{"compound": "MgHgS2", "space_group": "R3m", "system": "+3% biaxial strain in the (0001) plane, other dimensions held", "method": "PET-MAD-S 1.6 (machine-learned potential)", "remark": "without LO-TO splitting", "highest zone-center phonon [cm⁻¹]": 309}
{"compound": "Mg2GeSiN4", "space_group": "I-4, No. 82", "system": "at 10 GPa", "method": "PBEsol", "remark": "without LO-TO splitting", "highest zone-center phonon [cm⁻¹]": 856}